Simulation summary

U$_{2}$HfSe$_{6}$ (No. 12)
functional: r2SCAN+rVV10
shortest Hf–Se distance: 2.66 Å
shortest U–Se distance: 2.82 Å

YScMg$_{2}$ (No. 123)
functional: r²SCAN
shear modulus G: 22.3 GPa
Young's modulus of elasticity: 58.0 GPa
Poisson ratio: 0.30
density ρ: 2.97 g/cm3
bulk modulus (K): 48.2 GPa
universal anisotropic index: 8.7